Q: What does optB88-vdW//r²SCAN+rVV10 give for the reaction [C4H9S]* + HfCp(OMe)3 → OMe* + [C4H9S]Hf(C5H5)(OMe)2 (HfCp(OMe)3 = (cyclopentadienyl)trimethoxohafnium) at a full inhibitor layer of butanethiol (bound by BuSH + OH* → C4H9S* + H2O; 3.3 per nm²), less one molecule per cell, on amorphous HfO2 with 6.7 OH/nm² (supercell area of 1.19 nm²) (remark: not checked against measurements; one patch of a glass that a learned potential made)?
A: The reaction energy to the fully separated products, referenced to the separated reactants is 1.35 eV.

Q: What does transition-state theory on r²SCAN+rVV10 give for the reaction [C4H9S]* + LaCp3 → C5H5* + [C4H9S]La(C5H5)2 (LaCp3 = tris(cyclopentadienyl)lanthanum) at a full inhibitor layer of butanethiol (bound by BuSH → C4H9S* + ½ H2; 6.1 per nm²) on clean tungsten (110) surface (supercell area 1.48 nm², p_gas = 10 Pa) (remark: not checked against measurements; an inhibitor lifts off the surface, over an unknown barrier; from a constrained structure, not a true saddle; with estimated vibrations)?
A: The log10 of the pre-exponential factor for the reaction from the adsorbed state in s⁻¹ at 250 °C is 11.0 and the log10 of the first-order rate constant for reaction of the adsorbed species, in s⁻¹, at 250 °C is -60.6.